- CdIn4P4Se (space group R3m, no. 160): HSE06 hybrid DFT computed bandgap 1.2 eV
- gahnite (Al2O4Zn), -1.5% biaxial strain parallel to (001): DD-PBE0 computed bandgap 7.3 eV
- F2OTe (space group Pca2_1, no. 29): MGGAC computed bandgap 4.2 eV
- AlBN2 (space group Pm, no. 6), P = 2.5 GPa: HSE06 hybrid DFT computed bandgap 2.6 eV
- C2N2Nb3Ti (space group P4/mmm, no. 123): HSE06 hybrid DFT computed bandgap 0.0 eV
- NO2SrV (space group Ima2, no. 46), fixed SrTaNO2 cell: optB88-vdW computed bandgap 0.0 eV
- KLiSe2Zn (space group I-4m2, no. 119): DFT-LDA computed bandgap 1.6 eV
- Ag2F6RbRh (space group R-3, no. 148), +1.6% equibiaxial strain in (11-20), other strain components zero: r2SCANh computed bandgap 3.2 eV